{"compound": "Sr16Ni15FeO48", "space_group": "Cm", "method": "r²SCAN+U", "E_f [eV per atom]": -1.89}
{"compound": "PbCeV2O8", "space_group": "I-4m2", "method": "r²SCAN+U", "E_f [eV per atom]": -2.58}
{"compound": "CuMgInTe3", "space_group": "P-4", "method": "r2SCAN meta-GGA", "E_f [eV per atom]": -0.58}
{"compound": "TiMo", "space_group": "Pm-3m", "method": "r2SCAN meta-GGA", "E_f [eV per atom]": 0.00}
{"compound": "TaNbV2Ni2", "space_group": "Amm2", "method": "r2SCAN meta-GGA", "E_f [eV per atom]": -0.19}
{"compound": "shannonite Pb2O(CO3)", "method": "r²SCAN+rVV10", "E_f [eV per atom]": -1.48, "measured": "formation enthalpy = -219.7 kcal/mol, or -1.361 eV/atom"}
{"compound": "LaAl2", "space_group": "P6/mmm", "method": "r2SCAN meta-GGA", "E_f [eV per atom]": -0.51, "measured": "LaAl2 (Fd-3m): formation enthalpy = -36 kcal/mol (298 K)"}
{"compound": "SrCa3La2Sb2O12", "space_group": "P1", "method": "r²SCAN+rVV10", "E_f [eV per atom]": -2.98}
{"compound": "ZrAsS", "space_group": "Immm", "method": "r²SCAN+rVV10", "E_f [eV per atom]": -1.45}
{"compound": "AuI", "space_group": "P4_2/ncm", "method": "r²SCAN+D4", "E_f [eV per atom]": -0.05, "measured": "formation enthalpy = 0.2 kcal/mol (298 K)"}
{"compound": "Pt11GeS24", "space_group": "R-3", "method": "rev-vdW-DF2", "E_f [eV per atom]": -0.41}
{"compound": "K3SbSeS3", "space_group": "R3c", "method": "r2SCAN meta-GGA", "E_f [eV per atom]": -1.06}